| Crystal | Symmetry | Case | Theory | Remark | Result |
|---|---|---|---|---|---|
| Pd6Zn2B | - | (111) film, about 9 Å thick (on the ordered crystal's own axes), with Pt for the outermost Pd | HSE12s | - | calculated VBM–CBM gap 0.00 eV |
| tetragonal MnFe$_{2}$Ni$_{3}$ | P4/mmm | (101) slab, slab thickness = 7.2 Å | GGA-PBEsol | doubtful | electronic DOS in a window of about ±0.2 eV centered on the Fermi energy 1.018 states/eV per atom; spin polarisation in the vicinity of the Fermi level -23.98 %; largest local spin magnetic moment μ$_{spin}$ 3.046 μ_B |
| tetragonal V$_{4}$Mo$_{5}$ | I4/mmm | (110) slab, slab thickness = 12.9 Å | HSE | - | electron work function 4.69 eV |
| V2PtSi2 | P4/mbm | (100) surface, 9.3 Å film | r²SCAN | - | E$_{surf}$ 2.34 J/m² |
| Bi2S3O12 | C2/c | Ti substituting for Bi, 1 in 4 | HSE | - | calculated energy gap between occupied and unoccupied states 3.302 eV; total magnetization of the cell 1 μ_B |
| hexagonal CaCu$_{2}$Al | P6$_{3}$/mmc | - | GGA-PBEsol | without LO-TO splitting | top zone-centre optical mode 342 1/cm |
| rhombohedral Nb$_{3}$Mo$_{3}$SnGe | R3 | neutral N$_{\mathrm{i}}$ defect, supercell of 32 atoms | SG4 | - | electronic DOS in a window of about ±0.4 eV centered on the Fermi energy 0.470 states/eV per atom |
| orthorhombic AgC$_{4}$N$_{3}$ | Ima2 | Ge$_{\mathrm{N}}$ defect (site 1 of 2), 1/12 substitution | r2SCAN+D3(BJ)-ATM | - | ΔE$_{sub}$ 2.95 eV |
| In12Ga3Si2N13 | P1 | close pair | TASK | - | calculated largest spacing between adjacent energy levels near the Fermi level 0.418 eV; calculated energy gap between occupied and unoccupied states 0.418 eV |
| Ag2HgSnSe4 | Pmn21 | In substituting for Ag, 1 in 8 | r²SCAN | - | unit-cell parameter a 8.581 Å; b 7.647 Å; c-axis lattice parameter 6.965 Å; mean distance between the dopant and its 4 nearest neighbours 2.617 Å; change in average atomic volume 1.253 % |
| tetragonal Mg$_{3}$Pd$_{12}$Al | P4/mmm | - | r2SCAN-L | - | electronic DOS in a window of about ±0.4 eV centered on the Fermi energy 0.822 states/eV per atom |
| rhombohedral BaTl$_{2}$MoWO$_{8}$ | R3m | - | HSE | doubtful: the cell and its end members may not have kept one structure | alloy formation enthalpy from the R$\bar{3}$m parent compounds BaTl$_{2}$Mo$_{2}$O$_{8}$ and BaTl$_{2}$W$_{2}$O$_{8}$ 0.145 meV atom⁻¹ |